{"compound": "LaFe2Ga", "space_group": "P63/mmc, no. 194", "system": "AFM, alternating (11-20) planes", "method": "HSE06", "magnetization M [Bohr magnetons per atom]": 0.0}
{"compound": "Rb2CdGeSe4", "space_group": "I-4, no. 82", "system": "sheared by +4.5% between the [100] and [001] axes", "method": "TASK", "calculated direct band gap [eV]": 2.794}
{"compound": "La4O3", "space_group": "I4/mmm, no. 139", "system": "biaxially strained by -0.5% in the (001) plane", "method": "HSE06", "calculated Eg [eV]": 0.0}
{"compound": "C6H18B3Cl6N3Pb3", "space_group": "R3c, no. 161", "method": "HSE06+D3(BJ)", "CBM effective mass [m₀]": 1.03}